formula	symmetry	functional	conduction-band effective mass [m₀]
GaIn2P3	#36	DFT-PBE	0.06